{"formula": "MgPd11P2", "sg": "#123", "case": "partner: Cu(001)", "xc": "r2SCAN meta-GGA", "r2SCAN work of adhesion to Cu(001) [J m⁻²]": 3.27, "r2SCAN wetting ratio with Cu(001)": 0.94}